DFT results

DFT-r2SCAN predicts that NiAlSi [P4/nmm, tetragonal] (ISPIN = 1) has a volume of 14 Å³/atom.
DFT-r2SCAN predicts that tetragonal BaO2 [I4/mmm] has a bulk modulus of 77 GPa. Experiment gives it a bulk modulus of 105 GPa.